* a-InGaZnO₄ (cooling rate 270 K/ps), In atom (bonded to 6 O; 3.21 Å from the defect) at interstitial H (charge +1; as a hydroxyl; nearest metals In at 2.4 Å, In at 2.6 Å, Zn at 2.8 Å, Zn at 2.8 Å and Ga at 2.8 Å): LAK on r2SCAN geometries (remark: such values missed their lab check, which had only other elements; a learned potential made the glass) C_Q (e²qQ/h) of ¹¹⁵In 263 MHz